* clean Ru(0001) surface, C atom (bonded to 2 H, N and C; one of 4 alike) of intact adsorbed SiH2(NEt2)2, adsorption density 0.63 nm⁻²: PBEsol ΔSCF on r2SCAN+rVV10 geometries (remark: its lab check passed, but had no case like this; at best metastable, as a reacted form is lower) core-level C 1s binding energy (from the Fermi level, calibrated to one measured line) 285.06 eV